DFT results

Compound	Symmetry	Functional	E_f [eV per atom]	experiment
RaIn4S7	Pc	DFT-r2SCAN	-1.04	-
Na2TlW2Mo2O12	P4_2/nnm, no. 134	DFT-PBEsol	-2.01	-
Hg2ZnTe3	I-4m2, no. 119	DFT-r2SCAN	-0.31	-
MgZn2As2	Ibca, no. 73	DFT-r2SCAN	-0.38	-
Ca2CuN	Cmcm, no. 63	DFT-r2SCAN	-0.56	-
Sc3ZnC	Pm-3m, no. 221	DFT-r2SCAN	-0.52	-
Pb2SnC6N3H24I7Br2	P1	optB86b-vdW	-0.35	-
NbV3O6	R3, no. 146	r²SCAN+U	-2.60	-
Al6WO12	R-3, no. 148	DFT-r2SCAN	-2.98	-
Lu2MgAu2Se5	P3m1, no. 156	HSEsol	-1.28	-
NaGeB3	R-3m, no. 166	DFT-r2SCAN	-0.10	-
VW2O6	P4_2/mnm, no. 136	DFT-r2SCAN	-2.31	-
SnONH	C2/m, no. 12	HSE06+D3	-0.75	-
LiPtAl2	Fm-3m, no. 225	DFT-r2SCAN	-0.89	-
V9ON8	P-6m2, no. 187	DFT-r2SCAN	-1.44	-
Mg5HfO4(BO3)2	P2/m, no. 10	DFT-r2SCAN	-3.00	-
Y5Mg4In17Sn4N30	P3, no. 143	DFT-r2SCAN	-0.47	-
Dy4MgScAlZrO12	P-1, no. 2	r²SCAN+rVV10	-3.76	-
arsenic(III) telluride (As2Te3)	Pnma, no. 62	HSE06+D3	0.05	As2Te3 (C2/m): formation enthalpy = -9 kcal/mol, or -0.0781 eV/atom (298 K)
Sc3ZnO	Pm-3m, no. 221	DFT-PBEsol	-1.48	-
cesium strontium iodide (CsSrI3)	Cmcm, no. 63	DFT-r2SCAN	-1.92	-
nickel metasilicate (NiSiO3)	C2/c, no. 15	r²SCAN+U	-2.35	-
Hf2Pt2InAs	I-42d	DFT-r2SCAN	-1.01	-
FeCoPd2	P4/mmm, no. 123	DFT-r2SCAN	-0.03	-
Si4BC4P	R3m, no. 160	r²SCAN+rVV10	-0.30	-
Ti5Ge2N8	Cmmm, no. 65	DFT-r2SCAN	-1.15	-
Be16BC7	P4/mmm, no. 123	DFT-r2SCAN	-0.24	-
LiInSb2	Pca21	r²SCAN+rVV10	-0.30	-
Cs3Bi2V3O12	R-3c, no. 167	DFT-r2SCAN	-2.22	-
MgSb(AsF3)(BF4)2F3	R3, no. 146	rev-vdW-DF2	-2.73	-
BaCo(SO4)2	P4/ncc	r²SCAN+U	-2.01	-
Mn4Ti3Ge2O18	C2/m, no. 12	r²SCAN+U	-2.32	-